First-principles data

Q: What does HISS + one-dimensional multiphonon theory with HSE06 coupling give for the O_i–O_i center in monoclinic ZnGaInO4 in P2/m, No. 10 (ordered-cation model, N↑ − N↓ equivalent to 1 μB at q = +1 and 0 μB at q = 0) (remark: one charge is never the lowest (negative U); the pair isn't bound at some charges; one vibration describes it poorly; the carrier changes its orbital on the way; other routes probably dominate; such values missed their lab check badly, and real capture can be far faster)?
A: The direct multiphonon capture cross-section at 300 K (electron capture at charge +1) is 1.6e-18 cm².

Q: What does rev-vdW-DF2 on r2SCAN+rVV10 geometries give for the reaction Ge-Se + H2S → Ge-SH + H-Se of one molecule with one Ge-Se bond in amorphous GeSe2 (at one 2.4 Å bond picked for a low transition state, with the attacked Ge bonded to 4 Se, and the leaving Se to 2 Ge at an angle of 81° to the bond) (remark: barely checked against measurements; a learned potential made the glass; probably about 0.2 eV too low, to judge by coupled cluster on molecules)?
A: The transition-state energy (relative to the free gas and the empty glass) is 0.51 eV and the activation barrier (from the molecule's lowest state beside the bond) is 0.97 eV.

Q: What does RPBE give for Al replacing Ti at the (101) twin boundary of C54-type TiSi2 (solute density 1.24 per nm², axis labels chosen so that a < b < c) (remark: not checked against measurements)?
A: The segregation energy from the same sort of site in bulk TiSi2 (negative if bound) (most stable site) is -0.22 eV.

Task: estimate the HSE06 result for the v_N–O_N center in β-Si3N4 in P63/m, No. 176 (first N site 3-coordinate by Si, mean 1.73 Å, second N site 3-coordinate by Si, mean 1.74 Å, spin-only moments 1 μB (charge +1) and 0 μB (charge 0)) (remark: one charge is never the lowest (negative U)).
Answer: mass-weighted displacement ΔQ between the charge states (+1/0) 1.70 amu^½ Å and largest displacement of an atom between the charge states (+1/0) 0.18 Å

Q: What does rev-vdW-DF2 give for AlI3 adsorbed on Al-terminated Al3Ta(110) precovered with 8.6 Cl per nm² (1.4 nm² cell) (remark: the surface itself rearranges; the layer rearranges into a lower form than its reference; the layer has a lower arrangement that the search missed; may include a further rebuilding of the surface)?
A: The net Bader charge on the adsorbate is 0.06 e, the work function change on adsorption is 0.79 eV and the highest harmonic wavenumber of the adsorbate is 372 cm-1.

Task: estimate the r2SCAN result for an O atom (bonded to 3 In and 1 Ga; 1.53 Å from the defect) at an O vacancy (charge +2; the missing O was bonded to 2 In, 1 Ga and 1 Zn; nearest metals Ga at 2.0 Å, In at 2.1 Å, Zn at 2.2 Å, In at 2.2 Å and In at 3.4 Å) in non-crystalline In–Ga–Zn oxide with [In]:[Ga]:[Zn] = 3:2:1 (remark: not checked against measurements; a learned potential made the glass; without the cell's charged background, about 0.2 eV higher per unit of positive charge; with the core hole its sign may differ).
Answer: initial-state O 1s binding-energy shift (relative to its element's mean in the defect-free film) 0.04 eV and initial-state O 1s binding-energy shift (relative to the same atom without the defect) 0.13 eV

Task: estimate the r2SCAN result for an O vacancy near the interfaces of ZrO2 over SiO2 on Si(001) (0.1 Å into the amorphous ZrO2 from interface 3, the second interface of SiO2 with ZrO2, at a site bonded to 1 Si + 2 Zr, Fermi level at the VBM of Si, against O2 molecules) (remark: one site in one model; not checked against measurements).
Answer: formation energy (charge +1) 6.50 eV and formation energy (charge 0) 5.56 eV

Task: estimate the r2SCAN+rVV10 result for one adsorbed Ir atom on an Au(111) substrate (remark: functionals disagree on its spin).
Answer: energy change on exchange with a surface atom -1.665 eV